Sr4CrOsTc2O12 [P4/m], transition: Curie / r2SCAN linear response, Monte Carlo / Curie temperature from linear response: 675 K
BaPdCl6 [R-3m] / DD-r2SCANH with spin-orbit coupling / energy by which the lowest direct gap exceeds the band gap with the DD-r2SCANH functional: 0.00 eV